Computed values

| formula | system | functional | calculated electronic band gap [eV] | expt. |
|---|---|---|---|---|
| wurtzite zinc oxide | +1.5% biaxial strain in the (0001) plane, other dimensions held | HSE06@PBE | 2.38 | unstrained ZnO (hexagonal, P63mc): band gap = 3.3 eV |